Simulation summary

According to r2SCAN, Rb₂Li₂SiO₄ (space group P1̄, no. 2) has a shear modulus of 26 GPa and a Young's modulus E of 67 GPa.
At the r2SCAN level, Zr3SbN (space group Cmcm) shows a shear modulus of 72 GPa and a Young's modulus E of 186 GPa.
At the r2SCAN level, orthorhombic FeTe₂ shows a shear modulus of 80 GPa and a Young's modulus E of 188 GPa.
At the r2SCAN level, DyNiAl (space group P6̄2m, no. 189) shows a shear modulus of 22 GPa and a Young's modulus E of 62 GPa.
At the r2SCAN+rVV10 level, Ag₃PTe₄ (space group Pmn2₁, no. 31) shows a shear modulus of 12 GPa and a Young's modulus E of 33 GPa.
At the r2SCAN level, K₂Te₂ (space group P6₃/mmc, no. 194) shows a shear modulus of 7 GPa and a Young's modulus E of 18 GPa.
According to r2SCAN, Ni₄Ga₃Si (space group R3, no. 146) has a shear modulus of 81 GPa and a Young's modulus E of 211 GPa.
According to r2SCAN, Fe₄O₅ (space group Cmcm, no. 63) has a shear modulus of 77 GPa and a Young's modulus E of 205 GPa.